First-principles data

## Hg4SO4 [Cccm]
r2SCAN results
formation energy per atom: -0.73 eV atom⁻¹

## HgLi2O2 [R-3]
r2SCAN results
calculated density: 6.16 g/cm³
energy above the lowest-energy combination of other phases: 111 meV per atom
E_coh: 3.23 eV atom⁻¹

## MgZnTe2 [R3m]
HSEsol results
magnetic moment: 0.00 Bohr magnetons per atom

## Fe2SiO4F2 [C2]
PBE results
magnetic moment: 0.00 Bohr magnetons per atom

## FeMnCuTl2S4 [P4222]
r2SCAN+rVV10 results
site magnetic moment (max.): 3.86 μ_B
saturation magnetization: 0.00 T
energy by which FM order is favored over the best competing order: -307 meV per magnetic atom

## V2P2O7 [C2/m]
r2SCAN+rVV10 results
site magnetic moment (max.): 2.22 μ_B
saturation magnetization: 0.00 T
energy by which FM order is favored over the best competing order: -36 meV per magnetic atom

## CaNa2Se2 [P-3m1]
r2SCAN+rVV10 results
formation energy per atom: -1.64 eV atom⁻¹

## antiperovskite Mn3PdN [Pm-3m]
r2SCAN results
calculated density: 7.52 g/cm³
energy above the lowest-energy combination of other phases: -31 meV per atom
E_coh: 4.26 eV atom⁻¹
DOS at EF: 0.39 per eV per atom